Simulation summary

DFT-r2SCAN run on monoclinic BeAl2SiN4(010) slab [Pc, #7] finished: semi-local DFT ionization potential (IP) = 6.21 eV, electron affinity (semilocal DFT) = 0.47 eV
r2SCAN+rVV10 run on LaGaTe2 [R-3m], (10-14) surface finished: semi-local DFT ionization potential (IP) = 3.91 eV, electron affinity (semilocal DFT) = 3.24 eV
r2SCAN+rVV10 run on Al3AsTe3 [Cm], (010) surface, atoms: as cut finished: semi-local DFT ionization potential (IP) = 4.49 eV, electron affinity (semilocal DFT) = 3.64 eV
r2SCAN+rVV10 run on beta-GaO(OH) [Pmn2_1, #31], (100) face finished: semi-local DFT ionization potential (IP) = 7.44 eV, electron affinity (semilocal DFT) = 3.17 eV
DFT-r2SCAN run on triclinic Sc4Ti3O12(01-2) slab [P-1, #2] finished: semi-local DFT ionization potential (IP) = 7.07 eV, electron affinity (semilocal DFT) = 3.86 eV
r2SCAN+rVV10 run on rhombohedral Li4Hf3S8(0001) slab [R-3m, #166] finished: semi-local DFT ionization potential (IP) = 4.03 eV, electron affinity (semilocal DFT) = 3.06 eV
r2SCAN+rVV10 run on orthorhombic SrZrO3(001) slab [Cmcm, #63], atoms: as cut (remark: from the mean of two faces 2.2 eV apart) finished: semi-local DFT ionization potential (IP) = 4.80 eV, electron affinity (semilocal DFT) = 0.70 eV
r2SCAN+rVV10 run on diaspore (AlO(OH)) [Pnma, #62], (100) face, atoms: as cut finished: semi-local DFT ionization potential (IP) = 7.93 eV, electron affinity (semilocal DFT) = 1.30 eV
r2SCAN+rVV10 run on inverse trirutile Cr2WO6(110) slab [P4_2/mnm, #136], atoms: relaxed in HSE06 finished: semi-local DFT ionization potential (IP) = 6.72 eV, electron affinity (semilocal DFT) = 5.55 eV
r2SCAN+rVV10 run on monoclinic GeS2(100) slab [P2_1/c, #14] finished: semi-local DFT ionization potential (IP) = 6.66 eV, electron affinity (semilocal DFT) = 4.05 eV
r2SCAN+rVV10 run on tetragonal MgIn2S4(210) slab [P4_122, #91] (remark: about 0.5 eV less on a face of like energy) finished: semi-local DFT ionization potential (IP) = 6.72 eV, electron affinity (semilocal DFT) = 5.10 eV
r2SCAN+rVV10 run on tetragonal TbAgSe2(100) slab [I4_1md, #109], atoms: as cut, against: GaAs (remark: 4f levels left out) finished: semi-local DFT ionization potential (IP) = 3.83 eV, electron affinity (semilocal DFT) = 2.87 eV
r2SCAN+rVV10 run on rhombohedral Al4C3(11-20) slab [R-3m, #166] finished: semi-local DFT ionization potential (IP) = 4.78 eV, electron affinity (semilocal DFT) = 3.10 eV
DFT-r2SCAN run on orthorhombic SrGeO3(001) slab [P2_12_12_1, #19], atoms: as cut finished: semi-local DFT ionization potential (IP) = 6.23 eV, electron affinity (semilocal DFT) = 1.93 eV
DFT-r2SCAN run on monoclinic Sr2SiO4(10-1) slab finished: semi-local DFT ionization potential (IP) = 5.67 eV, electron affinity (semilocal DFT) = 0.27 eV
r2SCAN+rVV10 run on Ba3In2O6 [I4/mmm], (110) surface, against: water finished: semi-local DFT ionization potential (IP) = 5.91 eV, electron affinity (semilocal DFT) = 4.57 eV